Simulation summary

| compound | symmetry | system | method | remark | result |
|---|---|---|---|---|---|
| C | Fd-3m | Cd on C's site, charge -1, spin 1/2, about C3v symmetry, nucleus: C with 4 C at 1.49 to 1.56 Å, 1.49 Å from the atom with the most spin, mean of 3 alike | PBEsol on HSE06 geometries | a mean over unlike nuclei or directions | isotropic ¹³C hyperfine coupling constant -10.9 MHz; dipolar part of the ¹³C hyperfine interaction, (A∥ − A_iso)/2 1.05 MHz; spin-up minus spin-down electron count in the atom's Voronoi cell 0.006 electrons |
| tetragonal Ti₂N | P4₂/mnm | V_N–Cl complex | r2SCAN+rVV10 on rescaled r2SCAN geometries | not checked against measurements; the lowest interstitial has a host atom off its site, which may take a high barrier to reach; in the undisturbed crystal it would dissolve less, bind to vacancies more strongly and perhaps move faster | log₁₀(N_vac/N_host) for a trapped Cl fraction of 0.5 at T = 100 °C -25.5; log₁₀(N_vac/N_host) for a trapped Cl fraction of 0.5 at T = 400 °C -13.9; log₁₀(N_vac/N_host) for a trapped Cl fraction of 0.5 at T = 800 °C -8.5 |
| amorphous In-Ga-Zn-O (In:Ga:Zn = 2:3:1) | - | O atom (bonded to 1 In, 1 Ga and 1 Zn at 1.84 to 2.20 Å), no defects, quench #6 | r2SCAN with semicore states | such values missed their lab check; a learned potential made the glass | ¹⁷O NMR quadrupolar coupling parameter C_Q 4.23 MHz |
| (10-10) face of AlN with all outermost Al singly NH₂-terminated and all outermost N singly H-terminated | - | reaction N-H* + Ti(OiPr)4 → N-Ti(OiPr)3* + iPrOH (first ligand exchange), 0.93 nm² surface cell | r2SCAN+rVV10 | crowded by its periodic images | calculated band gap E_g of the thin slab with surface states at the transition-state geometry 3.64 eV |
| B in an interstitial site of the (103) symmetric tilt grain boundary about [010] in C11b MoSi₂ | - | 1 solute atom per 0.99 nm² | RPBE | not checked against measurements | E_seg at the most stable site, relative to a bulk MoSi₂ interstitial site (negative = bound) -0.65 eV |
| amorphous In-Ga-Zn-O (In:Ga:Zn = 3:2:1) | - | O atom (bonded to 2 In and 2 Ga; to 2 In and 1 Ga without the defect; 2.86 Å from the defect) at an O vacancy holding one H (charge -1; as H on metal; the missing O was bonded to 2 In, 1 Ga and 1 Zn; nearest metals Zn at 1.8 Å, Ga at 2.0 Å, In at 2.2 Å, In at 2.6 Å and In at 3.3 Å) | r2SCAN meta-GGA | not checked against measurements; a learned potential made the glass; it may ionize in a larger cell; metals trap two of the electrons, and in HSE06 such forms are almost never as stable as charge +1; includes a lasting rearrangement of the glass; without the cell's charged background, about 0.2 eV higher per unit of positive charge; with the core hole its sign may differ | initial-state O 1s binding energy relative to the average for oxygen in the defect-free film -0.05 eV; initial-state contribution to the O 1s binding energy shift, referenced to the same atom with no defect present 0.03 eV |
| hexagonal GaN | - | complex of a Ga vacancy and a Mg-for-Ga substitution, net magnetization 2 μB (q = +2), 1 μB (q = +1) | HISS | the same atoms are lower as another defect; such values missed their lab check | reorganization energy in charge state +2, from the optimized geometry of charge state +1 0.76 eV; S_HR in charge state +2, from the geometry of charge state +1 19; accepting-mode phonon energy ħΩ for charge state +2, along the +2/+1 configuration coordinate 36 meV; reorganization energy in charge state +1, from the optimized geometry of charge state +2 0.77 eV; S_HR in charge state +1, from the geometry of charge state +2 19; accepting-mode phonon energy ħΩ for charge state +1, along the +2/+1 configuration coordinate 37 meV |
| elementary step cyclo[C(CH₂CH₃)CH₂CH₂CH₂CH₂]* → cyclo[C(CH₂CH₃)CH₂CH₂CH₂CH]* + H* on the Co/Si-terminated CoSi₂(110) surface | - | - | RPBE//rev-vdW-DF2 | not checked against measurements | reaction energy for separately adsorbed reactants and products -0.05 eV |
| tetragonal (P42/nmc) HfO2 with Ca on 6.25% of the cation sites and Ta on 12.5% of the cation sites | - | stress-free, one quasi-random Hf26Ta4Ca2O64 cell | r2SCAN+rVV10 | this method missed its lab check; the tetragonal cell is distorted, and is tetragonal only on average | relative energy (polar Pca2_1 phase = 0) 48.3 meV per formula unit |
| Pca2₁ Hf₀.₅Zr₀.₅O₂ with 6.25% Er on cation sites, compensated by vacancies on 1.56% of O sites | - | on a (111) polar-phase template at +2% epitaxial strain, in its own energetically favored orientation, one Hf₁₅Zr₁₅Er₂O₆₃ quasirandom configuration | HSE06 on r2SCAN+rVV10 geometries | not checked against measurements | relative energy with respect to the ferroelectric Pca2_1 film 0.0 meV per formula unit |
| amorphous In-Ga-Zn-O (In:Ga:Zn = 1:4:1) | - | O atom (bonded to 1 In, 1 Ga and 1 Zn; 3.09 Å from the defect) at an O vacancy holding one H (charge +1; as H on metal; the missing O was bonded to 2 Ga and 1 Zn; nearest metals Zn at 1.6 Å, Ga at 1.7 Å, Ga at 3.1 Å, Ga at 3.1 Å and Ga at 3.3 Å) | LAK on r2SCAN geometries | such values missed their lab check; a learned potential made the glass | ¹⁷O NMR quadrupolar coupling parameter C_Q 4.51 MHz |
| a-SiO₂ with F coverage of 4.1 nm⁻² | - | C atom (bonded to 3 H and N; one of 6 alike) of intact adsorbed HfCp(NMe2)3, 0.69 nm⁻² coverage | HSE06 ΔSCF on r2SCAN+rVV10 geometries | its lab check passed, but had no case like this; one small patch, and a learned potential made the glass; the surface is metastable, as it has a lower form | E_B(C 1s) (adsorbate-free surface E_vac = 0, calibrated to one experimental line) 291.34 eV |
| O/Cu(111) at a coverage of 6.1 atoms/nm² | - | recoil ejection of Cu from the surface, Cu kicked along the outward surface normal with 7.139 eV, bonded by 9 Cu-Cu and 1 Cu-O bonds, 1.13 Å beneath the topmost atom, 0.66 nm² supercell, T = 0 K, single trajectory | r2SCAN molecular dynamics | - | m(Cu) within the atomic spheres at t = 98.34 fs 0.00 μ_B; m(Cu) within the atomic spheres at t = 122.34 fs 0.00 μ_B; m(Cu) within the atomic spheres at t = 158.34 fs 0.35 μ_B |
| zinc blende GaP | - | Ga-on-P antisite defect, charge 0, spin 1, about C3v symmetry, nucleus: Ga with 3 P at 2.33 to 2.36 Å and 1 Ga at 2.50 Å, 2.5 Å from the atom with the most spin, mean of 3 alike | HSE06 hybrid DFT | the ground state is unsure; the isotropic part lacks core polarization | Fermi contact term for ⁶⁹Ga 181 MHz; anisotropic part (A∥ − a_iso)/2 of the ⁶⁹Ga hyperfine interaction 33.0 MHz |
| CH3O adsorbed on Ru(0001) precovered with 1.3 (Cp) per nm² | - | 1.59 nm² cell | r2SCAN+rVV10//rev-vdW-DF2 | the same calculation in rev-vdW-DF2 missed its lab check on clean surfaces | E_f [CH₄(g)/H₂O(g)/H₂(g) reference] 0.41 eV |
| MgZnO2 | Pmc21 | Mn on Mg's site, an ordered alloy | HSE06 hybrid DFT | this method missed its lab check on levels | zero-phonon line (ZPL) for electron capture at q = +1 2.20 eV; relaxation energy for electron capture in charge state +1 1.35 eV; average phonon energy for electron capture in charge state +1 73 meV; HR factor S, lower limit (e⁻ capture, charge state +1) 18.5; classical NMP barrier (e⁻ capture, initial charge state +1) 0.13 eV; free-to-bound emission peak (radiative electron capture, initial q = +1) 0.85 eV |